{"formula": "amorphous gallium zinc oxide with an atomic Ga:Zn ratio of 1:2", "case": "O atom (bonded to 4 Zn at 1.91 to 2.00 Å), pristine, quenched model 3", "xc": "r²SCAN", "remark": "such values missed their lab check; a learned potential made the glass", "NQCC C_Q for ¹⁷O [MHz]": 1.53, "asymmetry parameter η of the electric field gradient tensor": 0.36}
{"formula": "clean Ru(0001)", "case": "O atom (bonded to C and Hf) of intact adsorbed Hf(OtBu)4, adsorbed at an areal density of 0.63/nm²", "xc": "r²SCAN ΔSCF on r²SCAN+rVV10 geometries", "remark": "its lab check passed, but had no case like this", "O 1s BE (vs. E_F, one-point calibration to experiment) [eV]": 530.87}
{"formula": "bare (100)-oriented germanium surface with asymmetric dimers in a primitive (2×2) pattern", "case": "N atom (in H3N2; bonded to 2 H and N, and to Ge of the surface) of the adsorbed product of the step N2H4 → NHNH2* + H* (N2H4 dissociates at a bond to H), adsorbed at an areal density of 0.78/nm²", "xc": "r²SCAN ΔSCF on r²SCAN+rVV10 geometries", "remark": "not checked against measurements; the product may have lower forms", "N 1s BE shift (reference: N attached to N and 2 H in N2H4 vapor) [eV]": 0.08, "initial-state N 1s CLS vs. N with 2 H and one N as nearest neighbors in N2H4 vapor [eV]": 3.31, "core-hole screening contribution to the N 1s binding energy shift with respect to N bound to 2 H and another N in gaseous N2H4 [eV]": -3.23}
{"formula": "quartz-type germanium dioxide", "case": "Ag interstitial defect", "xc": "HSE", "remark": "a lower state may be missing; a less sure level; less sure for a partly filled d or f shell; the host's gap may be too narrow; this method missed its lab check", "(2+/1+) CTL above the VBM [eV]": 0.90, "(2+/1+) CTL below the CBM [eV]": 4.69}
{"formula": "an intermediate of the gas-phase ligand exchange Ru(CH3)Cp(CO)2 + GeH4 → RuHCp(CO)2 + GeH3CH3", "case": "singlet, whose only reacting bonds are the old Ru-C and the new Ru-H", "xc": "PW6B95-D3(BJ)//ωB97X-D3(BJ)", "remark": "not checked against measurements", "enthalpy change from the free reactants at 298 K [kJ/mol]": 171.3}
{"formula": "amorphous indium gallium zinc oxide with an atomic ratio of In:Ga:Zn = 4:1:1", "case": "O atom (bonded to 4 In; 3.46 Å from the defect) at interstitial H (charge +1; as a hydroxyl; nearest metals In at 2.7 Å, Zn at 2.7 Å, Zn at 2.8 Å, In at 2.8 Å and In at 2.9 Å)", "xc": "r²SCAN", "remark": "such values missed their lab check; a learned potential made the glass", "NQCC C_Q for ¹⁷O [MHz]": 1.66, "asymmetry parameter η of the electric field gradient tensor": 0.54}
{"formula": "wurtzite gallium nitride", "sg": "P6_3mc, hexagonal", "case": "P at the N position adjacent to the Ga vacancy, total magnetic moment 0 μB for q = -1 and 1 μB for q = -2", "xc": "DD-r²SCAN", "remark": "the same atoms are lower as another defect", "(1-/2-) CTL above the VBM [eV]": 2.43, "(1-/2-) CTL below the CBM [eV]": 1.26}
{"formula": "NiCl2* + Al* → AlCl* + NiCl* step on the (111) surface of Ni", "xc": "rev-vdW-DF2", "remark": "this method missed its lab check; the saddle is only one stage's, and another may be higher; a lower minimum lies just before the saddle; DFT didn't follow the whole path; the top lies below the separated reactants or products", "activation energy E_a (reference: reactants adsorbed separately) [eV]": -0.14}
{"formula": "isolated Tc⁰–Re⁰ atom pair", "case": "lowest electronic state found, relative to the separated-atom limit", "xc": "scalar-relativistic MP2", "remark": "not checked against measurements; lacks spin-orbit coupling, which matters here; less sure, as one determinant describes the pair poorly", "interaction energy at a separation of 1.2 Å [eV]": 78.76}
{"formula": "rhombohedral LaAlO3", "sg": "R-3c", "case": "N on O's site next to Sr on La's site, charge +2, C1 symmetry, local vibrational mode: the highest of 3 found about its light atoms", "xc": "HSE06 at r²SCAN's lattice", "remark": "its lab check passed, but had no case like this", "harmonic vibrational frequency [cm^-1]": 965}
{"formula": "adsorbed CH3CH2CH2C on θ-CuAl2(101) with mixed Al/Cu termination", "xc": "rev-vdW-DF2", "nearest-neighbour C_ads–Al_surf distance [angstrom]": 1.96, "nearest-neighbour C_ads–Cu_surf distance [angstrom]": 1.96, "longest C-C bond length in the adsorbate [angstrom]": 1.54}
{"formula": "amorphous In-Ga-Zn oxide (In:Ga:Zn = 2:3:1)", "case": "O atom (neighbours Ga at 1.90 Å (which has 4 O), Ga at 1.90 Å (4 O), Zn at 2.00 Å (4 O), Zn at 2.15 Å (4 O)), defect-free, quenched sample 8", "xc": "LAK ΔSCF on r²SCAN geometries", "remark": "not checked against measurements; a learned potential made the glass", "E_B(O 1s) − ⟨E_B(O 1s, defect-free film)⟩ [eV]": 0.85}
{"formula": "Si–Ge bond cleavage in SiH3-GeH3 (a cluster model of SiGe) by NH2O⁻ in aqueous solution", "case": "with 3 extra explicit water molecules and 1 M etchant, via an associative route", "xc": "LC-ωPBE-D3(BJ)/SMD//B3LYP-D4", "remark": "this method missed its lab check; the change with temperature is unreliable; ωB97M-V's barriers for Ge and SiGe are far above those from measured etch rates", "base-10 logarithm of the per-bond Eyring rate in s⁻¹ at 80 °C and an etchant concentration of 1 mol L⁻¹": 3.1}
{"formula": "α-cristobalite SiO2(101) with 4.9 single silanols per nm²", "case": "C atom (in C5H13OSi; bonded to 3 H and C; one of 2 alike) of the adsorbed product of the step O-SiMe2(NMe2)* + iPrOH → O-SiMe2(OiPr)* + HNMe2 (earlier: SiMe2(NMe2)2 binds at O-H and loses NMe2 as HNMe2), coverage 0.61 per nm²", "xc": "HSE06 ΔSCF on r²SCAN+rVV10 geometries", "remark": "not checked against measurements; the product may have lower forms", "C 1s core-level shift (CLS) relative to C bonded to 3 H and C in gas-phase iPrOH, averaged over 2 such atoms [eV]": -0.12}
{"formula": "amorphous indium zinc oxide with an atomic In:Zn ratio of 1:2", "case": "O atom (bonded to 2 In and 2 Zn; 3.62 Å from the defect) at interstitial H (charge +1; as a hydroxyl; nearest metals Zn at 2.3 Å, Zn at 2.4 Å, Zn at 2.5 Å, In at 2.6 Å and Zn at 2.7 Å)", "xc": "HSE06 on r²SCAN geometries", "remark": "such values missed their lab check; a learned potential made the glass; includes a lasting rearrangement of the glass", "NQCC C_Q for ¹⁷O [MHz]": -3.46}
{"formula": "intermediate in the gas-phase formation of NbClI4 and Al(CH3)2I from NbI5 and Al(CH3)2Cl via ligand exchange", "case": "singlet, with both the reactant and the product bonds", "xc": "ωB97X-D3(BJ)", "entropy change from the isolated reactants at 298 K and 1 bar [J/(mol K)]": -189.5, "overall charge on the first reactant's atoms by Hirshfeld (stockholder) partitioning [e]": 0.13}
{"formula": "bare α-Al2O3(0001)", "case": "ligand transfer O* + COCl2 → O-COCl* + Cl*, which hands Cl to a top Al atom (originally bonded to 3 O), 1.37 nm² cell", "xc": "HSE06-D3(BJ)//r²SCAN+rVV10", "remark": "not checked against measurements; includes a rearrangement of the surface; the barrier may be largely the molecule's release from another site", "reverse activation barrier, E_a,rev [eV]": 2.23}
{"formula": "Zn4SeS3", "sg": "P-43m, cubic", "case": "B at the S position, ordered phase of the alloy", "xc": "DD-RSH-CAM", "remark": "this charge state isn't settled", "nearest-neighbour distance d_NN of B (neighbour: S), charge +5 [angstrom]": 1.81, "off-center displacement of B (charge state +5) [angstrom]": 2.85, "nearest-neighbour distance d_NN of B (neighbour: S), charge +3 [angstrom]": 1.83, "off-center displacement of B (charge state +3) [angstrom]": 2.37, "nearest-neighbour distance d_NN of B (neighbour: Zn), charge 0 [angstrom]": 2.18, "off-center displacement of B (charge state 0) [angstrom]": 0.09}
{"formula": "monoclinic gallium oxide", "case": "Fe at the Ga position, octahedral Ga site, charge state +1, 2 unpaired electrons, no free-carrier scattering, direction-averaged", "xc": "r²SCAN + T-matrix and Boltzmann transport", "remark": "this method missed its lab check on dopants that give free carriers; the defect's scattering is probably a little low; leaves out scattering by the defect's spin or reorientation; the change in the bonds probably reaches beyond the atoms calculated", "phononic thermal conductivity at 300 K with 1 × 10¹⁷ defects per cubic centimeter [W/mK]": 18.7, "κ_ph (T = 300 K, n_def = 1 × 10¹⁸ cm⁻³) [W/mK]": 18.7, "lattice thermal conductivity (LTC) with 1 × 10^19 defects/cm^3 at T = 300 K [W/mK]": 18.6, "lattice contribution to the thermal conductivity at 300 K with 1 × 10²⁰ defects per cm³ [W/mK]": 17.7, "κ_lat(300 K) at a defect concentration of 1×10²¹ cm⁻³ [W/mK]": 13.4}
{"formula": "cubic indium oxide", "case": "Ga at the In position adjacent to Mo at the In position, lowest-energy configuration for each charge state", "xc": "HSE", "remark": "the supercell may bias an open shell's anisotropy; not checked against measurements", "lowest principal elastic dipole moment at charge +1 and E_F = E_v (positive sign: defect expands the lattice) [eV]": -14.6, "middle of the three eigenvalues of the elastic dipole P, charge state q = +1, Fermi level pinned at the VBM, P > 0 for expansion [eV]": -12.6, "largest principal elastic dipole component, q = +1, Fermi level referenced to and set at the VBM (positive sign for lattice dilation) [eV]": -11.6}
{"formula": "Al7BN8", "sg": "Cm, monoclinic", "case": "Nb at the Al position, atomically ordered alloy, substitution at the 4b Wyckoff site, 4 neighbouring N atoms, average site–N distance 1.90 Å", "xc": "HSE", "emission FWHM at 300 K for hole capture in charge state +1 [eV]": 0.74}
{"formula": "zinc-blende gallium arsenide", "case": "Te at the As position adjacent to the Ga vacancy, lowest-energy configuration for each charge state", "xc": "DD-r²SCAN", "lowest principal elastic dipole moment at charge -2 and E_F = E_v (positive sign: defect expands the lattice) [eV]": -3.2, "middle of the three eigenvalues of the elastic dipole P, charge state q = -2, Fermi level pinned at the VBM, P > 0 for expansion [eV]": -1.4, "largest principal elastic dipole component, q = -2, Fermi level referenced to and set at the VBM (positive sign for lattice dilation) [eV]": -1.4}
{"formula": "wurtzite AlN", "sg": "P63mc", "case": "Ag on Al's site, charge 0, spin 1, about C1 symmetry", "xc": "r²SCAN on HSE06 geometries", "total spin population on the Ag atoms [electrons]": 0.47, "total spin population on the Al atoms [electrons]": 0.04, "total spin population on the N atoms [electrons]": 1.50}
{"formula": "amorphous indium gallium zinc oxide with an atomic ratio of In:Ga:Zn = 4:2:3", "case": "O atom (neighbours In at 2.07 Å (which has 5 O), In at 2.11 Å (6 O), In at 2.11 Å (4 O); 3.25 Å from the defect) at an O vacancy holding one H (charge 0; as H on metal; the missing O was bonded to 3 In; nearest metals In at 2.0 Å, In at 2.0 Å, In at 2.3 Å, Zn at 2.8 Å and Zn at 3.0 Å)", "xc": "HSE06 on r²SCAN geometries", "remark": "not checked against measurements; a learned potential made the glass; it may ionize in a larger cell; this form is never the stable one in HSE06", "Fermi contact coupling A_iso of ¹⁷O [MHz]": -64.5, "principal value of A(¹⁷O) with the smallest magnitude [MHz]": -55.9, "intermediate-magnitude principal value of the ¹⁷O hyperfine tensor [MHz]": -56.3, "largest-magnitude principal value of the ¹⁷O hyperfine tensor [MHz]": -81.4}